DFT results

1. strontium lanthanum gallate in I4mm, no. 107: at 0 K, r2SCAN maximum clamped Pockels coefficient r^S 3.19 pm/V, clamped Pockels figure of merit n³r maximised over direction 28.7 pm/V, maximum ratio of clamped n³r to the dielectric constant in the field direction 1.38 pm/V